Computed values

Calculations on Ti-site Mn (Mn_Ti) in anatase TiO2 (I41/amd) (charge 0, spin 3/2, about D2d symmetry, nucleus: Mn with 6 O at 1.89 to 1.90 Å, part of the defect and with the most spin) with DFT-HSE06 yield an integrated spin magnetization in the atom's Voronoi volume of 2.917 electrons, a s-projected spin magnetization within the atom's PAW sphere of 0.015 electrons, a PAW-sphere p spin population of the atom of 0.031 electrons and a d-projected spin magnetization within the atom's PAW sphere of 2.880 electrons.

With DFT-HSE06, we obtain for a complex of Hf-site Si and Hf-site Mg (Si_Hf–Mg_Hf) in polar orthorhombic HfO2 (Pca21) (charge -1, spin 1/2, about C1 symmetry, nucleus: Hf with 7 O at 2.05 to 2.32 Å, 3.45 Å from the atom with the most spin) (remark: this charge is never the stable one; the electron may be partly the host's own) an integrated spin magnetization in the atom's Voronoi volume of -0.001 electrons and a d-projected spin magnetization within the atom's PAW sphere of -0.001 electrons.

Calculations on a complex of La-site Si and O-site F (Si_La–F_O) in hexagonal La2O3 (P-3m1) (charge +1, spin 1/2, on the O site with 6 La at a mean 2.73 Å, about C1 symmetry, nucleus: La with 7 O at 2.33 to 2.77 Å, 6.69 Å from the atom with the most spin) with PBEsol on HSE06 geometries (remark: this charge is never the stable one; the cell is far too small for this state) yield an integrated spin magnetization in the atom's Voronoi volume of 0.008 electrons.

With PBEsol on HSE06 geometries, we obtain for Hf-site vanadium in zircon-type HfSiO4 (charge 0, spin 1/2, about D2d symmetry, nucleus: Hf with 8 O at 2.11 to 2.27 Å, 3.58 Å from the atom with the most spin, mean of 4 alike) an integrated spin magnetization in the atom's Voronoi volume of 0.000 electrons.

With DD-PBE0 on HSE06 geometries, we obtain for Sn-site In (In_Sn) in rutile SnO2 (charge +1, spin 1, about C2v symmetry, nucleus: Sn with 6 O at 2.01 to 2.18 Å, 2.18 Å from the atom with the most spin, mean of 2 alike) an integrated spin magnetization in the atom's Voronoi volume of -0.006 electrons.

Calculations on N on P's site next to interstitial H in zinc-blende InP (F-43m) (charge 0, spin 1/2, about C3v symmetry, nucleus: P with 4 In at 2.56 to 2.59 Å, 4.92 Å from the atom with the most spin, mean of 6 alike) with DFT-HSE06 yield an integrated spin magnetization in the atom's Voronoi volume of 0.006 electrons and a PAW-sphere p spin population of the atom of 0.002 electrons.

Calculations on a complex of C-site S and C-site O (S_C–O_C) in 4H-SiC (4H polytype, charge +1, spin 1/2, on the hexagonal site of C and the hexagonal site of C, about C1 symmetry, nucleus: C with 4 Si at 1.88 to 1.89 Å, 4.73 Å from the atom with the most spin) with PBEsol on HSE06 geometries (remark: probably depends on the cell's size; sensitive to the k-mesh) yield an integrated spin magnetization in the atom's Voronoi volume of 0.011 electrons.

Calculations on Fe on C's site in C (Fd-3m) (charge +1, spin 1/2, about D2d symmetry, nucleus: Fe with 4 C at 1.75 Å, part of the defect and with the most spin) with DD-PBE0 on HSE06 geometries yield an integrated spin magnetization in the atom's Voronoi volume of 1.137 electrons.